compound, space group, functional, result
Tl2PtI5, Fmmm, r2SCAN+rVV10, density of states at the Fermi level with spin-orbit coupling 0.07 per eV per atom
TaV2Ga2, P4/mbm, DFT-r2SCAN, density of states at the Fermi level with spin-orbit coupling 0.39 per eV per atom
HfTi3Si4, Pm, DFT-r2SCAN, density of states at the Fermi level with spin-orbit coupling 0.23 per eV per atom; E_coh with spin-orbit coupling 5.62 eV per atom
Cs2HgP2S6, R-3m, r2SCAN+rVV10, density of states at the Fermi level with spin-orbit coupling 0.10 per eV per atom
Y2Cu3Au, Imm2, DFT-r2SCAN, density of states at the Fermi level with spin-orbit coupling 0.50 per eV per atom
CsAuCl3, Pm-3m, r2SCAN+rVV10, density of states at the Fermi level with spin-orbit coupling 0.19 per eV per atom
Tl2HgPtBr6, Fm-3m, r2SCAN+rVV10, density of states at the Fermi level with spin-orbit coupling 0.06 per eV per atom
In12Sn6Bi, R-3m, DFT-r2SCAN, density of states at the Fermi level with spin-orbit coupling 0.41 per eV per atom
Sr2MgPt3Ge4, P-4m2, DFT-r2SCAN, density of states at the Fermi level with spin-orbit coupling 0.44 per eV per atom
Na3Pu3SnSe8, R-3m, r2SCAN+rVV10, density of states at the Fermi level with spin-orbit coupling 0.54 per eV per atom
Sr2IrZn7, P-4m2, DFT-r2SCAN, density of states at the Fermi level with spin-orbit coupling 0.51 per eV per atom
Ba2RhSn2, C2/m, DFT-r2SCAN, density of states at the Fermi level with spin-orbit coupling 0.50 per eV per atom